Calculated properties

Within the study of doping limits (r2SCAN+rVV10, against HSE06's band edges), rhombohedral Sr2TeS [R-3m] is found to have a p-type dopability limit above the valence band edge of -0.53 eV, an n-type dopability limit below the conduction-band minimum (CBM) of -1.36 eV and a higher of the two doping limits, each measured into the gap from its band edge of -0.53 eV. orthorhombic BaCuScSe3 [Cmcm] was studied in the study of doping limits (r2SCAN, against HSE06's band edges), where its p-type dopability limit above the valence band edge equals -0.62 eV and its n-type dopability limit below the conduction-band minimum (CBM) equals 0.39 eV. Within the study of doping limits (r2SCAN+rVV10, against HSE06's band edges), rhombohedral YZnAsO [R-3m] is found to have a p-type dopability limit above the valence band edge of -1.07 eV and an n-type dopability limit below the conduction-band minimum (CBM) of 0.63 eV. bixbyite In2O3 [Ia-3] was studied in the study of doping limits (r2SCAN, against HSE06's band edges), where its p-type dopability limit above the valence band edge equals 0.94 eV and its n-type dopability limit below the conduction-band minimum (CBM) equals -2.18 eV. triclinic Cd2Al6Te11 [P1] was studied in the study of doping limits (r2SCAN+rVV10, against HSE06's band edges), where its p-type dopability limit above the valence band edge equals 0.63 eV, its n-type dopability limit below the conduction-band minimum (CBM) equals 0.85 eV and its lower of the n-type and p-type doping limits equals 0.63 eV. Within the study of doping limits (r2SCAN+rVV10, against HSE06's band edges), trigonal KY2SbTe2 [P-3m1] is found to have a p-type dopability limit above the valence band edge of -0.08 eV and an n-type dopability limit below the conduction-band minimum (CBM) of -0.80 eV. Within the study of doping limits (r2SCAN, against HSE06's band edges), monoclinic CuTiTaO5 [C2/m] is found to have a p-type dopability limit above the valence band edge of 0.35 eV and an n-type dopability limit below the conduction-band minimum (CBM) of 1.24 eV. Within the study of doping limits (r2SCAN, against HSE06's band edges), hexagonal SrTa4O11 [P6_322] is found to have a p-type dopability limit above the valence band edge of 1.88 eV.